crystal	symmetry	system	method	remark	result
Al3Ni5	Cmmm	random distribution of Al on the Ni sublattice, 6.2 defects per 100 lattice sites, i.e. 10% of the Ni sublattice, static lattice, directionally averaged	LDA + Kubo-Greenwood on PBEsol geometries	not checked against measurements; may be somewhat high, as the method gives the perfect crystal a resistivity too	residual resistivity 42.1 μΩ cm; residual resistivity per defect concentration 6.7 μΩ cm per % of sites
amorphous solid Cu65Si35	-	simulated melt quench, clamped nuclei	r2SCAN + Kubo-Greenwood on PBEsol geometries	this method missed its lab check on glasses; a learned potential made the glass	residual resistivity 118 μΩ cm
titanium aluminide	P4/mmm	antisite mixing between the sublattices, degree of long-range order η = 0.49, 1 for perfect order, 0 for a random alloy, no lattice vibrations, isotropic average	r2SCAN + Kubo-Greenwood on PBEsol geometries	not checked against measurements	residual resistivity 157 μΩ cm
ditantalum nitride	P-3m1	random vacancies on the N sublattice, 6.1 defects per 100 lattice sites, i.e. 18% of the N sublattice, static lattice, directionally averaged	LDA + Kubo-Greenwood on PBEsol geometries	not checked against measurements; a cell changed shape, which a film might not allow	residual resistivity 78.9 μΩ cm; residual resistivity per defect concentration 13 μΩ cm per % of sites
nickel monosilicide	Pnma	H atoms randomly occupying interstitial sites, concentration of 3.1 per 100 host sites, no thermal vibrations, isotropic average	LDA + Kubo-Greenwood on PBEsol geometries	not checked against measurements; the extrapolation to zero broadening is over 20% unsure; may be somewhat high, as the method gives the perfect crystal a resistivity too	residual resistivity 3.4 μΩ cm; residual resistivity per defect concentration 1.1 μΩ cm per % of sites
Cu	Fm-3m	randomly placed interstitial H atoms, 12.0 per 100 lattice sites, atoms at rest, averaged over directions	LDA + Kubo-Greenwood on PBEsol geometries	not checked against measurements	residual resistivity 13.0 μΩ cm; residual resistivity per defect concentration 1.1 μΩ cm per % of sites
dinickel silicide	Pnma	O atoms randomly occupying interstitial sites, concentration of 6.2 per 100 host sites, no thermal vibrations, isotropic average	LDA + Kubo-Greenwood on PBEsol geometries	not checked against measurements	residual resistivity 126 μΩ cm; residual resistivity per defect concentration 20 μΩ cm per % of sites
amorphous YSi	-	melt-quenched, atoms at rest	LDA + Kubo-Greenwood on PBEsol geometries	the same calculation in r2SCAN missed its lab check on glasses; a learned potential made the glass	residual resistivity 270 μΩ cm
titanium nitride	Fm-3m	random vacancies on the Ti sublattice, 5.8 defects per 100 lattice sites, i.e. 12% of the Ti sublattice, static lattice, directionally averaged	PBEsol + Kubo-Greenwood	not checked against measurements	residual resistivity 62.1 μΩ cm; residual resistivity per defect concentration 11 μΩ cm per % of sites
ruthenium aluminide	Pm-3m	C atoms randomly occupying interstitial sites, concentration of 6.1 per 100 host sites, no thermal vibrations, isotropic average	r2SCAN + Kubo-Greenwood on PBEsol geometries	not checked against measurements	residual resistivity 29.4 μΩ cm; residual resistivity per defect concentration 4.8 μΩ cm per % of sites
Al	Fm-3m	randomly placed interstitial H atoms, 5.8 per 100 lattice sites, atoms at rest, averaged over directions	PBEsol + Kubo-Greenwood	not checked against measurements	residual resistivity 4.2 μΩ cm; residual resistivity per defect concentration 0.73 μΩ cm per % of sites
ruthenium	P63/mmc	H atoms randomly occupying interstitial sites, concentration of 6.2 per 100 host sites, no thermal vibrations, isotropic average	PBEsol + Kubo-Greenwood	not checked against measurements	residual resistivity 1.9 μΩ cm; residual resistivity per defect concentration 0.30 μΩ cm per % of sites
AlOs	Pm-3m	antisite mixing between the sublattices, degree of long-range order η = 0.00, 1 for perfect order, 0 for a random alloy, no lattice vibrations, isotropic average	PBEsol + Kubo-Greenwood	not checked against measurements; run without spin, though such a defect may be magnetic; the lattice partly rebuilt itself on relaxing; a cell changed shape, which a film might not allow	residual resistivity 193 μΩ cm
ScSi	Cmcm	randomly placed Si atoms on Sc sites, 6.2 per 100 lattice sites, or 12% of the Sc sites, atoms at rest, averaged over directions	LDA + Kubo-Greenwood on PBEsol geometries	not checked against measurements; many defects may have changed form on relaxing	residual resistivity 101 μΩ cm; residual resistivity per defect concentration 16 μΩ cm per % of sites
copper dialuminide	I4/mcm	antisite mixing between the sublattices, degree of long-range order η = 0.51, 1 for perfect order, 0 for a random alloy, no lattice vibrations, isotropic average	r2SCAN + Kubo-Greenwood on PBEsol geometries	not checked against measurements; the lattice partly rebuilt itself on relaxing; a cell changed shape, which a film might not allow	residual resistivity 39.3 μΩ cm
amorphous YAl	-	melt-quenched, atoms at rest	PBEsol + Kubo-Greenwood	the same calculation in r2SCAN missed its lab check on glasses; even the perfect host changes shape in PBEsol, so it may not keep this structure; a learned potential made the glass	residual resistivity 195 μΩ cm